Computed values

Crystal & Theory & Remark & Energy of reaction with all species adsorbed separately [eV] \\
\hline
AlH$_3$(ads) → AlH$_2$(ads) + H(ads) on IrAl(110) with mixed Al/Ir termination & optB88-vdW//rev-vdW-DF2 & this method puts whole depositions too far uphill; a bond is so stretched that an adsorbate may be little more than its pieces & -0.23 \\